Compound  Space group  Functional  Result
C16H13BrN2O3  Cc  r2SCAN+rVV10 shifted to the HSE06 gap  refractive index at 589 nm (nearly perpendicular to the ab plane) 1.94; refractive index at 589 nm (along b) 2.12; refractive index at 589 nm (at 4° from a) 2.14
Rb3Co(CN)6  P2_1/c, no. 14  r2SCAN shifted to the HSE06 gap  refractive index at 589 nm (along b) 1.59; refractive index at 589 nm (at 14° from c) 1.60; refractive index at 589 nm (at 32° from a) 1.60
BaCdSbF  P4/nmm, no. 129  r2SCAN+rVV10 shifted to the HSE06 gap  refractive index at 589 nm (across c) 3.64; refractive index at 589 nm (along c) 3.13
intermetallic Na3AlBi2  Ibam, no. 72  r2SCAN+rVV10 shifted to the HSE06 gap  refractive index at 589 nm (along a) 3.33; refractive index at 589 nm (along b) 4.02; refractive index at 589 nm (along c) 4.41